## monoclinic HfO2 (P21/c), La on Hf's site, charge -1, no free-carrier scattering, averaged over directions
PBEsol (partly with r²SCAN force constants) + T-matrix and Boltzmann transport results
remark: the same calculation in r2SCAN missed its lab check on dopants that give free carriers; the defect's scattering is probably a little low; the host's anharmonic force constants fit less well than usual
threshold defect concentration (lowering the lattice thermal conductivity at 300 K by 10%): 5.8e+19 cm⁻³
threshold defect concentration (lowering the lattice thermal conductivity at 300 K by 50%): 8.7e+20 cm⁻³

## a-InGaZnO₄ obtained at a quenching rate of 270 K ps⁻¹, O atom (bonded to 1 In, 1 Ga and 1 Zn; 4.00 Å from the defect) at interstitial H (charge +1; as a hydroxyl; nearest metals Ga at 2.3 Å, Zn at 2.5 Å, Zn at 2.7 Å, In at 2.8 Å and In at 3.5 Å)
r²SCAN results
remark: not checked against measurements; a learned potential made the glass; includes a lasting rearrangement of the glass; without the cell's charged background, about 0.2 eV higher per unit of positive charge; with the core hole its sign may differ
initial-state O 1s binding-energy shift (relative to its element's mean in the defect-free film): 0.19 eV
initial-state O 1s binding-energy shift (relative to the same atom without the defect): 0.00 eV

## Ru(0001) with 8.9 O/nm² on the terrace, etch step *RuO + *O → RuO2(g) (the Ru is an adatom, and takes O from the terrace), 1.01 nm² slab cell
r²SCAN+rVV10 results
remark: not checked against measurements
reaction energy (to the adsorbed products, before desorption): -0.29 eV
reaction energy (to the adsorbed product in its lowest form found): -0.52 eV

## pristine Ir(111), Cl atom (in Cl2Ga; bonded to Ga) of reacted GaCl3 (split into Cl2Ga (on Ir) and Cl (on Ir)), at a coverage of 0.98/nm²
r²SCAN on r²SCAN+rVV10 geometries results
remark: other products may be lower
Bader charge of Cl (ground state): -0.54 e
Bader charge of Cl (with the core hole, counting its charge): 0.07 e
adsorbate's gain of Bader electrons with the core hole (which overstates the charge transfer): 0.71

## initially clean Si(100)-p(2×2) (asymmetric dimers) with 6.8 Cl/nm² added, recoil ejection of SiCl from the surface, SiCl group with 3 Si–Si bonds to the solid and its Si at 1.94 Å below the outermost atom, launched as a whole with 9.526 eV along the outward normal, 1.18 nm² surface cell, T = 0 K, single trajectory
r²SCAN molecular dynamics results
rise of the SiCl (at 9.72 fs): 0.51 Å
rise of the SiCl (at 20.2 fs): 1.01 Å
rise of the SiCl (at 33.85 fs): 1.55 Å
rise of the SiCl (at 50.62 fs): 2.07 Å
rise of the SiCl (at 69.29 fs): 2.55 Å
rise of the SiCl (at 91.63 fs): 3.03 Å

## quartz (SiO₂) (P3₂21), vanadium atom occupying a Si lattice site, charge -1, spin 1, about C2 symmetry, nucleus: O with 2 Si at 1.60 to 1.63 Å, 4.1 Å from the atom with the most spin, mean of 2 alike
PBEsol on HSE06 geometries results
isotropic ¹⁷O hyperfine coupling a: -0.98 MHz
axial ¹⁷O hyperfine coupling b (A∥ = a + 2b): -0.20 MHz
quadrupole coupling eQVzz/h of ¹⁷O: -4.87 MHz
net spin on the atom (in its Voronoi cell): 0.001 electrons

## Mo(CH₂CCH₂) on the (111) surface of molybdenum
rev-vdW-DF2 results
net Bader charge on the adsorbate: -0.74 e
work function change on adsorption (one adsorbate per 1.2 nm²): -0.16 eV
highest harmonic wavenumber of the adsorbate: 2955 cm-1

## fluorinated α-Al₂O₃ (0001) surface with an F coverage of 15.3 nm⁻², reaction Al* + F* + C2H6(g) → Al(C2H5)* + HF(g) at a top Al atom (originally bonded to 3 O and 3 F), 1.37 nm² slab cell
ωB97M-V//r²SCAN+rVV10 results
remark: not checked against measurements
reaction energy of the ligand's uptake: 3.15 eV

## L12 ZrRh₃, monocrystalline with (001) top facet, current flow in the plane of that facet and normal to [100], zero surface specularity
r²SCAN + a Boltzmann size-effect model results
remark: not checked against measurements; its bulk resistivity comes from a calculation that missed its lab check
thin-film resistivity at 295 K (5 nm thick): 17.7 μΩ cm
thin-film resistivity at 295 K (10 nm thick): 14.9 μΩ cm
thin-film resistivity at 295 K (20 nm thick): 13.3 μΩ cm

## gas-phase reaction [CuF]2 → 2 CuF
a collision-limit estimate on r²SCAN-D4//PBE0-D3(BJ) results
remark: not checked against measurements
log10 of an upper bound on the high-pressure rate constant in s⁻¹ (200 °C): -7.1
log10 of an upper bound on the high-pressure rate constant in s⁻¹ (300 °C): -3.1
log10 of an upper bound on the high-pressure rate constant in s⁻¹ (400 °C): -0.3

## Hf(OiPr)4 adsorbed on β-Si3N4(0001) with 6.0 NH2 and 6.0 NH per nm², coverage 0.67 per nm², intact
r²SCAN+rVV10 results
deformation energy of the surface: 0.32 eV
deformation energy of the adsorbate: 0.58 eV
interaction energy of the deformed adsorbate and surface: -2.35 eV
nonlocal dispersion term of the adsorption energy: -0.81 eV

## zinc-blende CdS (F4̄3m), interstitial F
DD-RSH-CAM results
remark: a lower state may be missing; this method missed its lab check
transition level above valence band (+1/-1): 0.86 eV
transition level below conduction band (+1/-1): 1.82 eV